Computed values

Formula & Space group & Method & Unscreened plasma energy of free electrons [eV] & Least unscreened plasma energy over polarisations [eV] & Plasmonic quality −ε1/ε2 at 633 nm & Sunlight absorbed by an opaque piece [%] & Daylight through a 10 nm film [%] & Width of hyperbolic range [eV] \\
\hline
tetragonal MgCoPd$_{6}$ & #123 & DFT (r2SCAN) & 5.43 & 4.87 & 0.55 & 31 & 23 & 0.00 \\